Calculated properties

## Mn2F5 (space group Cmmm)
r²SCAN+U results
enthalpy of formation: -2.84 eV atom⁻¹

## Ge3WN6 (space group P3m1)
DFT (r2SCAN) results
mean atomic volume: 11.8 Å³/atom

## Sr2MoO5 (space group P21/c)
r²SCAN+rVV10 results
enthalpy of formation: -2.89 eV atom⁻¹

## La2ScNiPt2C4 (space group Pm)
DFT (r2SCAN) results
net magnetization: 0.00 μ_B/atom

## TiMnAuP (space group Cm)
r²SCAN+rVV10 results
remark: the magnetic order is undecided
maximum on-site magnetic moment: 3.78 μ_B
magnetization: 0.44 T
absolute value of the spin polarization at EF: 41 %
magnetic energy difference ΔE = E_other − EFM (lowest-energy other order): -1 meV per magnetic atom

## Ni13Pt2 (space group P-1), (001) face
DFT (r2SCAN) results
WF: 4.63 eV

## Cu3Mg2F8 (space group P2/m)
DFT (r2SCAN) results
mean atomic volume: 12.1 Å³/atom

## Cu2PF (space group P-1)
r²SCAN+rVV10 results
density ρ: 5.54 g/cc
decomposition energy (negative if stable): 71 meV per atom
atomisation energy per atom: 4.02 eV atom⁻¹
electronic DOS g(EF): 0.13 per eV per atom

## Rb2PdCr2Te4 (space group P42/nnm)
r²SCAN+rVV10 results
net magnetization: 0.67 μ_B/atom

## CuMgCdInSe4 (space group I-4)
DFT (r2SCAN) results
high-frequency dielectric constant ε∞ (r2SCAN): 7.13

## DyZr3N2 (space group Pmma)
DFT (r2SCAN) results
mean atomic volume: 17.5 Å³/atom

## Y2ZnAs2Se (space group R-3m)
r²SCAN+rVV10 results
theoretical bandgap energy: 0.35 eV